{"compound": "Pt4Au3", "space_group": "R3", "method": "HSE", "remark": "doubtful: it includes the strain energy of another functional's geometry", "ΔH_f [eV atom⁻¹]": 0.03}
{"compound": "Fe7Ge", "space_group": "I4/mmm", "method": "r²SCAN", "ΔH_f [eV atom⁻¹]": -0.06}
{"compound": "W2RhNi8", "space_group": "C2/m", "method": "r²SCAN", "ΔH_f [eV atom⁻¹]": -0.04}
{"compound": "Mo2TiN", "space_group": "P63/mmc", "method": "SevenNet-0 (machine-learned potential)", "ΔH_f [eV atom⁻¹]": -0.40}
{"compound": "TiSnPt10P2", "space_group": "I4/mmm", "method": "LAK", "remark": "doubtful: it includes the strain energy of another functional's geometry", "ΔH_f [eV atom⁻¹]": -0.52}
{"compound": "CrRu5Si4", "space_group": "P4/mmm", "method": "optB88-vdW", "remark": "not the ground state; doubtful: it includes the strain energy of another functional's geometry", "ΔH_f [eV atom⁻¹]": -0.36}
{"compound": "Mo2Re2S3Te5", "space_group": "P3m1", "method": "rVV10", "ΔH_f [eV atom⁻¹]": -0.16}
{"compound": "NaHg2GaS4", "space_group": "P1", "method": "GGA-PBEsol", "ΔH_f [eV atom⁻¹]": -0.53}
{"compound": "NiSiP2", "space_group": "Ima2", "method": "r²SCAN", "ΔH_f [eV atom⁻¹]": -0.28}
{"compound": "LaFe2Sn", "space_group": "P6_3/mmc", "method": "MACE-MPA-0 (machine-learned potential)", "ΔH_f [eV atom⁻¹]": -0.12}
{"compound": "TaPt2S3Se3", "space_group": "P3m1", "method": "HSE06+D3(BJ)", "remark": "doubtful: it includes the strain energy of another functional's geometry", "ΔH_f [eV atom⁻¹]": -0.63}
{"compound": "C18H4Cl4As4S4", "space_group": "P-1", "method": "rVV10", "ΔH_f [eV atom⁻¹]": 0.11}
{"compound": "MnFe", "space_group": "P6mm", "method": "r²SCAN", "ΔH_f [eV atom⁻¹]": 0.20}
{"compound": "Hg3Al2Se6", "space_group": "R3", "method": "HSE", "ΔH_f [eV atom⁻¹]": -0.60}
{"compound": "As2S5", "space_group": "C2/m", "method": "r²SCAN+D3(BJ)", "remark": "doubtful: it includes the strain energy of another functional's geometry", "ΔH_f [eV atom⁻¹]": -0.06, "experiment": "As2S5 (amorphous): formation enthalpy = -146 kJ/mol, or -0.216 eV/atom (298.15 K)"}
{"compound": "Si3Sb4", "space_group": "P-43m", "method": "GGA-PBEsol", "ΔH_f [eV atom⁻¹]": 0.21}
{"compound": "PbTa5C3Ge3", "space_group": "P3m1", "method": "PET-MAD-S 1.6 (machine-learned potential)", "ΔH_f [eV atom⁻¹]": 0.16}
{"compound": "LaAuCdAs2", "space_group": "P3m1", "method": "GGA-PBEsol", "ΔH_f [eV atom⁻¹]": -0.69}
{"compound": "Mn3Pb3Se5Te", "space_group": "P3m1", "method": "r²SCAN", "ΔH_f [eV atom⁻¹]": -0.70}
{"compound": "Ag3VSSe3", "space_group": "R3m", "method": "HSE", "ΔH_f [eV atom⁻¹]": -0.46}
{"compound": "L10 MnNi", "space_group": "P4/mmm", "method": "AM05", "remark": "doubtful: it includes the strain energy of another functional's geometry", "ΔH_f [eV atom⁻¹]": 0.00}
{"compound": "MgYAu2", "space_group": "Amm2", "method": "SCAN", "remark": "doubtful: it includes the strain energy of another functional's geometry", "ΔH_f [eV atom⁻¹]": -0.91}
{"compound": "TlHO", "space_group": "P-1", "method": "PBEsol+D3", "remark": "doubtful: it includes the strain energy of another functional's geometry", "ΔH_f [eV atom⁻¹]": -0.33, "experiment": "TlHO (phase not stated): formation enthalpy = -238.9 kJ/mol (298 K)"}
{"compound": "Pt2Mo-type VNi2", "space_group": "Immm", "method": "BEEF-vdW", "ΔH_f [eV atom⁻¹]": -0.23}